DFT results

| crystal | case | theory | remark | log10 of the net rate per site in s⁻¹ at 150 °C, ignoring competing reactions | log10 of the net rate per site in s⁻¹ at 250 °C, ignoring competing reactions | log10 of the net rate per site in s⁻¹ at 350 °C, ignoring competing reactions |
|---|---|---|---|---|---|---|
| amorphous HfO2 with 6.7 OH per nm² | reaction [C2H5O]* + Hf(MeCp)2Me(OMe) → Me* + [C2H5O]Hf(MeCp)2(OMe) (Hf(MeCp)2Me(OMe) = methoxo(methyl)bis(methylcyclopentadienyl)hafnium) at a full inhibitor layer of ethanol (bound by EtOH + OH* → C2H5O* + H2O; 5.9 per nm²), less one molecule per cell,, 1.19 nm² cell, gas at 10 Pa | transition-state theory on optB88-vdW//r2SCAN+rVV10 | not checked against measurements; from a constrained structure, not a true saddle; one patch of a glass that a learned potential made; with estimated vibrations | -25.3 | -21.2 | -18.5 |